First-principles data

Formula; Symmetry; Case; Functional; Calculated band-gap energy [eV]
TiV2WN2; Imm2; (100) surface, 7.9 Å film; HSE12; 0.0
Pd8As2P; #12; (100) facet, 20.2 Å thick; optB88-vdW; 0.0
Ag5Cu2; #12; (100) facet, 14.2 Å thick; HSE06; 0.0
CoAl3; #194; (0001) facet, 3.7 Å thick; BEEF-vdW; 0.0
WSTe; #160; 2D sheet, layer count 1; evGW0@r²SCAN; 2.3
CsAuS; #63; -; HSE06; 2.8
Zr2Ti3Ge4; P21/c; (010) surface, 13.8 Å film; LDA; 0.0
Ag3CuAl2; -; film with its surfaces parallel to the (110) planes, ca. 9 Å thick, in the ordered crystal's own setting; HSE06; 0.0